{"compound": "gas-phase OH⁺ formation via e⁻ + AlH(OH)2 → AlH(OH) + OH⁺ + 2e⁻", "method": "PBE0-D3(BJ)//ωB97X-D3(BJ)", "remark": "not checked against measurements", "thermochemical threshold energy at 0 K [eV]": 18.24}
{"compound": "Zr(NMe2)4 adsorbed on TiN(111), with a full layer of O in the places of the next N", "system": "coverage 0.68 per nm², intact", "method": "vdW-DF2", "remark": "partly dissociated, with a bond stretched by over 18%; an idealized termination; at best metastable, as a reacted form is lower in r2SCAN+rVV10; a bond of the surface opens", "shortest bond from adsorbate N to surface Ti [Å]": 2.01}
{"compound": "initially bare (10-10) surface of wurtzite ZnO, with 0.7 nm⁻² O each replaced by 2 Cl", "system": "periodic surface cell, 1.34 nm² in area", "method": "r2SCAN+rVV10", "remark": "from a provisional projection", "mean Cl-Zn ICOHP (added Cl bonded to 3 Zn) [eV]": -1.35, "mean Cl-Zn bond order ICOBI (added Cl bonded to 3 Zn)": 0.19}
{"compound": "gas-phase reaction MoO2Br2 + C6H5OH → MoO2(OC6H5)Br + HBr", "system": "second reactant: a molecular model of a phenolic hydroxyl; surface modeled: an oxidised carbon mask, or a resist", "method": "PBE0-D3(BJ)//ωB97X-D3(BJ)", "remark": "not checked against measurements", "activation enthalpy at 298 K (from separated reactants, singlet path) [kJ/mol]": 42.9}
{"compound": "otherwise H-terminated Si(110)", "system": "band of the As-H stretch of AsH2 bonded to Si (one mode per cell) at the reacting site after the step AsH3(g) → AsH2* + H* (at two bonded surface atoms (bare Si and bare Si)), computational cell 1.3 nm² in area", "method": "PBEsol", "remark": "the product may have lower forms", "harmonic wavenumber [cm-1]": 2120}
{"compound": "amorphous InGaZnO4", "system": "O atom (bonded to 1 In, 1 Ga and 1 Zn; 2.67 Å from the defect) at an O vacancy holding two H (charge 0; as two H on metals; the missing O was bonded to 3 In and 1 Ga; nearest metals Ga at 1.7 Å, In at 2.1 Å, In at 2.3 Å, In at 2.6 Å and Zn at 3.4 Å)", "method": "HSE06 on r2SCAN geometries", "remark": "such values missed their lab check; a learned potential made the glass; the sign means little, as η is near 1", "quadrupole coupling C_Q of ¹⁷O [MHz]": 5.47}
{"compound": "copper", "space_group": "Fm-3m, cubic", "system": "substitutional F-P pair (both on Cu sites), 108-site supercell, 3.05 Å apart, on lattice sites 2.53 Å apart, sharing no host neighbours", "method": "r2SCAN", "change in the relaxation volume on pairing [Å³]": -0.1, "largest displacement of a host atom [Å]": 0.09, "Bader charge of F [e]": -0.75, "shortest F-Cu distance [Å]": 2.15, "displacement of F off the lattice site [Å]": 0.48, "Bader charge of P [e]": -0.56}
{"compound": "indium antimonide", "space_group": "F-43m, cubic", "system": "Tl_In at the (111) intrinsic stacking fault, charge state 0, relative to its bulk site", "method": "PBEsol on rescaled r2SCAN geometries (VASP)", "remark": "not checked against measurements", "site energy (0.5 Å from the fault's middle towards the cation face, in hexagonal stacking) [eV]": 0.004, "site energy (3.3 Å from the fault's middle towards the anion face, in hexagonal stacking) [eV]": -0.003}
{"compound": "an isolated pair of neutral Mn and Zr atoms", "system": "lowest electronic state found, relative to the separate atoms", "method": "scalar-relativistic LDA", "remark": "not checked against measurements", "interaction energy (2 Å apart) [eV]": -4.231}
{"compound": "amorphous phase of In-Ga-Zn-O with 1:1:2 cation stoichiometry", "system": "Zn atom (neighbours O at 2.02, 2.10, 2.15 and 2.27 Å; H at 1.69 Å; nearest metal In at 3.01 Å; 1.69 Å from the defect) at an O vacancy holding two H (charge 0; as two H on metals; the missing O was bonded to 1 In and 3 Zn; nearest metals Zn at 1.8 Å, In at 2.1 Å, Zn at 2.1 Å, Zn at 2.6 Å and Zn at 3.5 Å)", "method": "HSE06 ΔSCF on r2SCAN geometries", "remark": "not checked against measurements; a learned potential made the glass", "core-level Zn 2p binding-energy shift (relative to its element's mean in the defect-free film) [eV]": 0.30}
{"compound": "the reaction Mo(N(CH3)2)2* → Mo(CH3NCH2)(N(CH3)2)* + H* on Si-terminated tetragonal MoSi2(112)", "method": "rev-vdW-DF2", "remark": "this method missed its lab check; the barrier may be too low, as DFT didn't follow the whole path", "activation barrier from the adsorbed reactant [eV]": 0.64}
{"compound": "(0001) face of beta-Si3N4 carrying 6.0 NH2 and 6.0 NH groups per square nanometer", "system": "etch step (*N)2SiF2 + COF2(g) → (*N)SiF3 + *N(COF) (COF2 breaking the Si-N back bond; once the site has reacted with 1 HF; the site also has a dative bond to *NH2), simulation box with 1.50 nm² in-plane area", "method": "rev-vdW-DF2//r2SCAN+rVV10", "remark": "not checked against measurements; other bonds change too", "reaction energy (from the separated reactants to the product, at the best site found) [eV]": -0.72}
{"compound": "gas-phase EI fragmentation pathway Pd(CO)4 + e⁻ → [Pd(CO)3]⁺ + CO + 2e⁻", "method": "ωB97M-V//ωB97X-D3(BJ)", "remark": "not checked against measurements", "thermochemical threshold energy at 0 K [eV]": 8.50}
{"compound": "In in place of one Al atom in the top plane of the Al/Sc-terminated Al3Sc(111) surface", "method": "r2SCAN+rVV10 on rescaled rev-vdW-DF2 geometries", "remark": "the same calculation in rev-vdW-DF2 missed its lab check on pure metals", "substitution energy (In taken from gaseous InH3 minus 3/2 H2, Al returned to solid Al) [eV]": -2.31, "segregation energy (from the like site 4.9 Å deep, negative if this site is favored) [eV]": -0.59}
{"compound": "near-interfacial H_i defect in an a-HfO2/a-In3GaZn2O8 stack", "system": "0.2 Å into a-HfO2 from interface 1, q = +1: 1 O neighbors, q = -1: 1 In + 1 Zn neighbors, EF = E_VBM(a-In3GaZn2O8), H2 molecule reference", "method": "HSE06", "remark": "one site in one model; not checked against measurements", "formation energy (charge +1) [eV]": -2.82, "formation energy (charge -1) [eV]": 2.99}
{"compound": "O diffusion along the (10-13)[1-210] symmetric tilt grain boundary in hcp Ru", "method": "r2SCAN", "remark": "this method missed its lab check", "migration barrier of the interstitial O (along [1-210]) [eV]": 0.60, "migration barrier of the interstitial O (along [30-3-2]) [eV]": 2.05}
{"compound": "Al–Cl bond cleavage (Al(N(CH3)2)3Cl* → Al(N(CH3)2)3* + Cl*) on the Al/Co termination of CoAl(110)", "method": "rev-vdW-DF2", "Al-Cl distance in the transition state (breaking bond) [Å]": 2.44, "magnitude of the transition state's imaginary frequency (rigid slab) [cm-1]": 6, "net Bader charge on the adsorbate in the transition state [e]": -0.59, "zero-point correction to the forward barrier [eV]": -0.05}
{"compound": "H2S on an unpassivated Ge(100) wafer surface, p(2×2) with buckled dimers", "system": "not dissociated, surface concentration 0.78E14 cm-2", "method": "r2SCAN+rVV10", "net Bader charge on the adsorbate [e]": 0.13, "vacuum level shift on adsorption [eV]": -0.37}
{"compound": "paratellurite (tellurium dioxide)", "system": "Te-site Sb (Sb_Te)", "method": "HSE06", "remark": "the host's gap may be too narrow; not checked against measurements", "transition level above valence band (+1/-1) [eV]": 1.15, "transition level below conduction band (+1/-1) [eV]": 3.06}
{"compound": "nickel monoaluminide", "space_group": "Pm-3m, cubic", "system": "Ar bound to the Al vacancy, Ar with 8 Ni and 6 Al neighbors", "method": "r2SCAN+rVV10 on rescaled r2SCAN geometries", "remark": "not checked against measurements; the small cell strains the interstitial, raising its energy; the lone vacancy reconstructs, with one Ni atom moved from its own site to a site of Al", "binding energy of interstitial Ar to the vacancy (positive if they attract, without zero-point energy) [eV]": 5.60, "binding energy of interstitial Ar to the vacancy (positive if they attract, with zero-point energy from r2SCAN) [eV]": 5.62}
{"compound": "amorphous phase of In-Ga-Zn-O with 4:2:3 cation stoichiometry", "system": "O atom (bonded to 2 In, 1 Ga and 1 Zn; 3.99 Å from the defect) at interstitial H (charge +1; as a hydroxyl; nearest metals Zn at 2.5 Å, In at 2.6 Å, Ga at 2.6 Å, In at 3.3 Å and Ga at 3.4 Å)", "method": "r2SCAN", "remark": "not checked against measurements; a learned potential made the glass; includes a lasting rearrangement of the glass; without the cell's charged background, about 0.2 eV higher per unit of positive charge; with the core hole its sign may differ", "initial-state O 1s binding-energy shift (relative to its element's mean in the defect-free film) [eV]": 0.10, "initial-state O 1s binding-energy shift (relative to the same atom without the defect) [eV]": -0.04}
{"compound": "α-quartz silica", "system": "interstitial Ag (Ag_i), charge +2, spin 1/2, about C2 symmetry, nucleus: Si with 4 O at 1.57 to 1.69 Å, 2.88 Å from the atom with the most spin, mean of 2 alike", "method": "r2SCAN on HSE06 geometries", "remark": "the isotropic part lacks core polarization", "isotropic ²⁹Si hyperfine coupling a [MHz]": 7.98, "axial ²⁹Si hyperfine coupling b (A∥ = a + 2b) [MHz]": 0.29}
{"compound": "Al(111)/w-Al0.67Sc0.33N(0001)/Al(111) capacitor in short circuit", "system": "8 cation planes thick, ordered alloy with zigzag chains of the rarer cation, fcc Al strained to fit the film, abrupt single-domain model, with 1/3 N removed and 1/3 O added for each outermost cation at its top interface, polarized away from the top interface", "method": "RPBE on r2SCAN+rVV10 geometries", "remark": "not checked against measurements", "out-of-plane electric field in the film (negative if it opposes the polarization) [MV/cm]": 1.3}
{"compound": "isolated neutral Te–Ta atom pair", "system": "lowest-energy electronic solution found, head-on encounter, energy as ECM", "method": "scalar-relativistic ωB97M-V", "remark": "not checked against measurements", "distance of closest approach (at 300 eV) [Å]": 0.996, "distance of closest approach (at 1000 eV) [Å]": 0.744, "distance of closest approach (at 3000 eV) [Å]": 0.549}
{"compound": "gas-phase dissociation IrCp(SMe2)⁻ → Ir(SMe2) + Cp⁻", "method": "ωB97M-V//ωB97X-D3(BJ)", "remark": "not checked against measurements", "dissociation energy at 0 K [eV]": 2.26}
{"compound": "N dangling bond (backed by two Si) near the interface of Si3N4 on Si(001)", "system": "1.6 Å into the amorphous Si3N4 from interface 2, total charge 0, reaction: N• + H2 → N-H + H", "method": "r2SCAN", "remark": "one path at one site in one model; the bonds that change differ from those named; the released atom ends up bonded, not free; a carrier stays in the bands, so the reacting atoms have another charge; only H's modes are counted; not checked against measurements", "zero-point correction to the forward barrier (with hydrogen) [eV]": -0.037, "zero-point correction to the forward barrier (with deuterium) [eV]": -0.026, "zero-point correction to the reverse barrier (with hydrogen) [eV]": -0.153, "zero-point correction to the reverse barrier (with deuterium) [eV]": -0.109, "zero-point correction to the reaction energy (with hydrogen) [eV]": 0.117, "zero-point correction to the reaction energy (with deuterium) [eV]": 0.083}
{"compound": "hexagonal gallium nitride", "system": "vacancy-Fe pair (V_N–Fe_Ga), charge +1, spin 5/2, about Cs symmetry, nucleus: Ga with 3 N at 1.93 to 1.94 Å, 3.21 Å from the atom with the most spin, mean of 2 alike", "method": "PBEsol on HSE06 geometries", "remark": "the isotropic part lacks core polarization", "isotropic ⁶⁹Ga hyperfine coupling a [MHz]": 24.3, "axial ⁶⁹Ga hyperfine coupling b (A∥ = a + 2b) [MHz]": 2.51}
{"compound": "gallium arsenide", "space_group": "F-43m, cubic", "system": "As substituting for Ga at the Ga core of an intrinsic (vacancy-type) Frank partial, b = 1/3⟨111⟩, ξ = ⟨110⟩, SF plane (111), best core geometry from the search, supercell length 16.0 Å per defect along the line", "method": "r2SCAN", "remark": "this method missed its lab check in Si", "binding energy to the dislocation (positive if they attract, Fermi level at mid-gap, charge 0 at the core and +1 in the bulk) [eV]": 1.89, "binding energy to the dislocation (positive if they attract, charge +2) [eV]": 1.35, "binding energy to the dislocation (positive if they attract, charge 0) [eV]": 2.02}
{"compound": "dissociation of SiFBr2 into SiFBr and Br in the gas phase", "method": "B2GP-PLYP-D3(BJ)//ωB97X-D3(BJ)", "remark": "not checked against measurements", "bond dissociation energy at 0 K [eV]": 2.10}
{"compound": "(013) twin boundary in NiSi with the MnP structure", "method": "r2SCAN", "radius of the largest interstitial hole, to the nearest nucleus [Å]": 2.00}
{"compound": "alpha-arsenic triselenide", "system": "As-site Ga (Ga_As), 4e site, 3-fold Se coordination, ⟨d⟩ = 2.42 Å", "method": "DD-RSH-CAM", "remark": "a further charge may be stable; a charge may not be stable", "highest stable charge [e]": 0.00}
{"compound": "bcc Mo(110) roughened by a two-layer-high mound of about one monolayer of its own atoms", "system": "surface unit cell of area 112 Å²", "method": "r2SCAN", "remark": "not checked against measurements", "fraction of reflected electrons that keep their in-plane wavevector": 0.24, "fraction of electrons reflected into another band": 0.48}